gaseous GaH(NH2), name: amidohydridogallium by ωB97X-D3(BJ) -> zero-point energy correction 0.831 eV, min. harmonic vib. freq. 251 cm-1, highest harmonic vibrational frequency 3716 cm-1
gaseous TaH4⁻, triplet, anion of: tantalum tetrahydride by ωB97X-D3(BJ) -> zero-point energy correction 0.544 eV, min. harmonic vib. freq. 397 cm-1, highest harmonic vibrational frequency 1681 cm-1
gaseous HfCl2(OiPr), name: dichloro(isopropoxo)hafnium by ωB97X-D3(BJ) -> zero-point energy correction 2.739 eV
gaseous SnClI3⁺, doublet, cation of: chlorotriiodotin by ωB97X-D3(BJ) -> zero-point energy correction 0.090 eV, min. harmonic vib. freq. 43 cm-1, highest harmonic vibrational frequency 434 cm-1
gaseous CrO2(OH), name: hydroxodioxochromium by ωB97X-D3(BJ) -> zero-point energy correction 0.536 eV, min. harmonic vib. freq. 44 cm-1, highest harmonic vibrational frequency 3884 cm-1
gaseous TaF5⁻, doublet, anion of: tantalum pentafluoride by ωB97X-D3(BJ) -> zero-point energy correction 0.253 eV, min. harmonic vib. freq. 12 cm-1, highest harmonic vibrational frequency 625 cm-1
gaseous ZnMe(CH2Ph)⁻, doublet, anion of: (benzyl)(methyl)zinc by ωB97X-D3(BJ) (remark: the ion is at best metastable) -> zero-point energy correction 4.115 eV
gaseous Ta(NtBu)Br3, name: tribromo(tert-butylimido)tantalum by ωB97X-D3(BJ) -> zero-point energy correction 3.541 eV
gaseous ZrCp(NMe2)3, name: (cyclopentadienyl)tris(dimethylamido)zirconium by ωB97X-D3(BJ) -> zero-point energy correction 9.007 eV
gaseous MnCpF, name: (cyclopentadienyl)fluoromanganese by ωB97X-D3(BJ) -> zero-point energy correction 2.322 eV
gaseous BH(OtBu)⁺, singlet, cation of: (tert-butoxo)hydridoboron by ωB97X-D3(BJ) -> zero-point energy correction 3.748 eV
gaseous AlMe(tBu), name: (tert-butyl)(methyl)aluminium by ωB97X-D3(BJ) -> zero-point energy correction 4.252 eV
gaseous TiF(NH3), name: amminefluorotitanium by ωB97X-D3(BJ) (remark: a ground state's spin is unsure) -> zero-point energy correction 1.055 eV, min. harmonic vib. freq. 75 cm-1, highest harmonic vibrational frequency 3574 cm-1
gaseous CH3C≡CH⁺, doublet, cation of: propyne by ωB97X-D3(BJ) -> zero-point energy correction 1.430 eV, min. harmonic vib. freq. 293 cm-1, highest harmonic vibrational frequency 3363 cm-1
gaseous Ga(GeH3)Cl2, name: dichloro(germyl)gallium by ωB97X-D3(BJ) -> zero-point energy correction 0.718 eV, min. harmonic vib. freq. 28 cm-1, highest harmonic vibrational frequency 2206 cm-1
gaseous Si(iPr)4, name: tetraisopropylsilane by ωB97X-D3(BJ) -> zero-point energy correction 10.344 eV